Computed values

B-for-Ge substitution at site 3 in plane 1 of the a-Ti0.33(Si,Ge)0.67-on-Si0.5Ge0.5 contact (coordination 1 Ti + 2 Ge + 1 Si, sample 2) / a tunnelling model on HSE06+SOC / log10 of the contact resistivity in Ω cm² -8.81
P for Si in plane 3 (site 4, with 4 Si as neighbours) at a contact of amorphous Ti0.50Si0.50 on Si, wide sample 5 / HSE06+SOC / segregation energy from the bulk -0.57 eV / shift of the electron barrier -0.362 eV
Cu Σ17(410) GB with S substituted for Cu at the loose site / r2SCAN / excess volume 0.982 Å / specific resistance 0.766 fΩ m²
Σ3(112) grain boundary in Cu with C at interstitial sites 1 and 2 / r2SCAN / segregation energy per defect -0.2 eV / boundary energy 0.27 J/m² / excess volume 0.642 Å
phosphorus migrating along the Se-Si(I)-O linkage with selenium replacing Si(0) at the interface between Si(110) and SiO2 at a strain of -1.2% (model A, entry 27, Si-Si bond of 2.33 Å and Si-O-Si angle of 143°) / r2SCAN (CP2K, relaxed, spin orbit: False) / migration barrier 1.57 eV
a Σ7(123) grain boundary in Ir with S for its tight atom / r2SCAN (our DFT code, on a learned potential's structure, mesh ang: 32) / segregation energy per defect -0.18 eV / boundary energy 1.44 J/m²
Σ17(410) W GB with B_i at site 1 / r2SCAN (CP2K, on a learned potential's structure, mesh ang: 28, transmission mesh ang: 130) / specific resistance 0.968 fΩ m²
a-Ti0.50Si0.50/Si contact with Si-site As in the film (wide sample #5, site #11, neighbors 4 × Ti, 3 × Si) / a tunnelling model on HSE06+SOC / log10 of the contact resistivity in Ω cm² -8.96
F hopping along Si³⁺-O-Si⁴⁺ at a Si(111)/SiO2 interface, model B (across 22: Si-O-Si 137°) at -2.4% strain with charge -1 / HSE06 (CP2K, on relaxed structures, arrangements: 3, auxiliary basis: admm-tz2p, cutoff ry: 1200, force limit: 0.02) / formation energy relative to the atom in crystalline Si and a host with the same charge -2.30 eV
Si migration along O-Si⁴⁺-O at the Si(110)/SiO2 interface (model A, around site 8, Si-O-Si angles 129° and 153°) / r2SCAN (VASP, relaxed, arrangements: 3) / formation energy relative to the atom in crystalline Si 3.75 eV
Σ = 5 (210) boundary in rhodium containing oxygen in interstitial void 1 / r2SCAN (CP2K, on a learned potential's structure, mesh ang: 28, transmission mesh ang: 130) / specific resistance 0.768 fΩ m²
In dopant occupying Si site 1 in plane 1 of an amorphous Ti0.50Si0.50 contact to Si (3 Ti and 3 Si nearest neighbors, sample 7) / r2SCAN / volume added by the dopant 9.55 Å³ / energy left once the dopant is taken out 0.00036 eV / volume change left once the dopant is taken out, in size 0.044 Å³
chemisorbed O on 1 ML of Ir on Pt-covered Pd(111) / r2SCAN (VASP, free layers: 2, k points: 12, layers: 4) / O adsorption energy at 1/4 ML -2.28 eV
B for Si in plane 1 (site 3, with 4 Ti and 2 Si as neighbours) at a contact of amorphous Ti0.50Si0.50 on Si, sample 14 / r2SCAN (VASP, relaxed, k points: 4) / segregation energy from the bulk 0.3 eV / shift of the electron barrier 0.240 eV / volume added by the dopant -20.7 Å³
Σ5(310) molybdenum grain boundary with co-segregated nitrogen at interstitial position 1, oxygen at interstitial position 2 and carbon at the tight substitutional position / r2SCAN / segregation energy per defect -1.88 eV / excess volume 1.46 Å
Σ = 3 (111) boundary in molybdenum with the atom at its crowded site removed / r2SCAN (VASP, on a learned potential's structure, cutoff ev: 450, mesh ang: 45, semicore: True) / segregation energy per defect -3.15 eV / boundary energy 2.00 J/m²
Pb hopping along Si⁰-Ge(for Si³⁺)-O at a Si(001)/SiO2 interface, model A (entry 1: Si-Si 2.39 Å, Si-O-Si 118°) at +2.5% strain / r2SCAN (CP2K, on a learned potential's structure, basis: TZVP, spin orbit: False) / energy change in the hop -1.32 eV
S-substituted (10-12) grain boundary of Ru (small-volume site) / r2SCAN / segregation energy per defect -1.79 eV / excess volume 0.620 Å
oxygen on the (0001) face of technetium subjected to -0.4% strain / the mean of r2SCAN and BEEF-vdW / O adsorption energy at 1/4 ML -3.58 eV / change in work function at 1/4 ML 0.35 eV / energy of swapping the top two layers under oxygen 0.00 eV/atom
Cu Σ3(111) CSL boundary with O solute in interstitial void no. 3 (3-fold simulation cell) / r2SCAN (our DFT code, on a learned potential's structure, mesh ang: 28, transmission mesh ang: 130) / specific resistance 1.805 fΩ m²
O2 on V(110), bare / BEEF-vdW (Quantum ESPRESSO, free layers: 3, k points: 12, layers: 6) / O2 dissociation barrier 0.00 eV / O2 dissociative adsorption energy -9.91 eV / work function before O2 arrives 4.89 eV
oxygen on the (111) face of gold subjected to +2% strain / the mean of r2SCAN and BEEF-vdW / O adsorption energy at 1/4 ML -0.22 eV / change in work function at 1/4 ML 0.65 eV / upright O vibration at 1/4 ML 341 cm⁻¹ / energy of swapping the top two layers under oxygen 0.00 eV/atom
a Σ11(113) grain boundary in Mo with S in hole 1 / r2SCAN / excess volume 0.631 Å / specific resistance 1.132 fΩ m²
Σ5(310) grain boundary in Cu (structure 2) / LDA (SIESTA, on a learned potential's structure, basis: double-ζ polarised, mesh ang: 28, reach ang: 10, transmission mesh ang: 130) / specific resistance 0.203 fΩ m²
aluminum dopant replacing silicon at site 1 of atomic plane 3 (coordinated by 4 Si) at the interface between silicon and amorphous Ti0.50Si0.50, sample 11 / r2SCAN (our DFT code, unrelaxed) / segregation energy from the bulk -0.64 eV / shift of the electron barrier 0.285 eV
atomic oxygen on the Re–Re–Al(111) surface / RPA (VASP, free layers: 2, layers: 4) / O adsorption energy at 1/4 ML -3.70 eV
Sb migration along the Si⁰-Si³⁺-O path at the Si(001)/SiO2 interface under +0.4% strain (model B, entry 5, Si-Si bond length 2.34 Å, Si-O-Si bond angle 137°) / HSE06 / formation energy relative to the atom in crystalline Si 1.30 eV / energy change in the hop 0.940 eV / migration barrier 1.66 eV
oxygen on the (111) face of nickel subjected to -3% strain / HSE06 (VASP, k points: 12) / O adsorption energy at 1/4 ML -1.93 eV / change in work function at 1/4 ML 1.85 eV
the insertion of Al(NH2) into H3CH2Si-NH2 / CCSD(T) (PySCF, basis: def2-TZVPD) / binding energy of the complex 29.43 kJ/mol
O/Al(111) after exposure to 1000 L of O2 at 250 K / the mean of r2SCAN and BEEF-vdW (remark: a bulk oxide is more stable) / adsorption energy of the last O atoms -4.86 eV / mean O adsorption energy -4.87 eV
O on Ni/Co/Ni(111) (ε = +2%) / r2SCAN (VASP) / O adsorption energy at 1/4 ML -2.28 eV / change in work function at 1/4 ML 0.94 eV
substitutional tin impurity at the a-Ti0.33(Si,Ge)0.67-on-Si0.5Ge0.5 contact (sample 4, atomic plane 4, Si site 1, first shell of 1 Ge and 3 Si) / r2SCAN (our DFT code, on VASP's structure, k points: 4, spin orbit: False) / segregation energy from the bulk -0.01 eV / shift of the electron barrier 0.007 eV